{"compound": "3R-niobium diselenide", "space_group": "R3m, #160", "system": "single iridium impurity atom", "method": "r²SCAN+rVV10", "remark": "it replaces Nb; with a chemical potential of -2.66 eV for the replaced atom", "impurity solution energy relative to its pure element [eV]": -1.04}
{"compound": "cubic palladium", "space_group": "Fm-3m, #225", "system": "single calcium impurity atom", "method": "r2SCAN", "remark": "it replaces Pd", "impurity solution energy relative to its pure element [eV]": -1.83, "solution energy E_sol at solute saturation [eV]": 0.46, "misfit volume ΔV [Å³ per solute atom]": 6.9}